Calculated properties

thermal ALD of Ir on Ir(111) from IrCl3, then O2, doses: 10 Pa for 2 s then 100 Pa for 10 s, with 5 s purges by a mean-field microkinetic model on optB88-vdW//rev-vdW-DF2 (worse than guessing on published processes) (remark: this model missed its lab check; no growth of Ir, with solid IrO2 favoured; that may be false, as this functional puts deposition too far uphill) => net Ir gain per ALD cycle at a substrate temperature of 100 °C 0.00 atoms/nm², net Ir gain per ALD cycle at a substrate temperature of 200 °C 0.00 atoms/nm²
thermal ALD of IrSi on Si-terminated IrSi(011) (axes b < a < c) from Ir(Me-amd)(CO)2, then SiH2Cl2, doses: 10 Pa for 2 s then 100 Pa for 10 s, with 5 s purges, Me-amd: N,N'-dimethylacetamidinate by a mean-field microkinetic model on rev-vdW-DF2 (worse than guessing on published processes) (remark: this model missed its lab check; growth from the precursor alone may be false; the precursor already loosens a ligand as it lands; the model has no sink for the precursor's carbon, so any that stays limits growth; no growth of IrSi, with solid C favoured; that may be false, as this functional puts deposition too far uphill) => net Ir gain per ALD cycle at a substrate temperature of 100 °C 0.00 atoms/nm², net Si gain per ALD cycle at a substrate temperature of 100 °C 0.00 atoms/nm², net Ir gain per ALD cycle at a substrate temperature of 200 °C 0.14 atoms/nm², net Si gain per ALD cycle at a substrate temperature of 200 °C 0.14 atoms/nm²